Simulation summary

substitutional Mo on the Co sublattice at the Σ5 (310)/[001] STGB in fluorite CoSi2, most stable site, solute coverage of 1 atom per 0.89 nm² by r²SCAN (remark: a lower, rearranged form isn't counted) -> distance from the Mo solute to the nearest Si atom 2.47 Å, distance from the Mo solute to the nearest Co atom 2.78 Å, net atomic charge of the Mo solute (Bader) 0.36 e, Hirshfeld-partitioned magnetic moment of solute Mo 0.00 Bohr magnetons, Voronoi volume of the Mo solute 13.4 Å³